CsCrP2Se7 (space group C2), [100] axis strained uniaxially by -0.5% by PBEsol => magnetic moment per atom 0.27 μ_B/atom
Gd3NCl6 (space group P-1) by PBE+U => magnetic moment per atom 0.00 μ_B/atom
NaSn3 (space group Pm-3m), [001] axis strained uniaxially by -1.2% by PBEsol => lowest optical phonon frequency at Γ (imaginary shown as negative) 52.55 cm^-1
CsRbF2 (space group P4/mmm) by PBE+D3 (remark: doubtful) => orientationally averaged effective hole mass (harmonic average) 1.820 m_e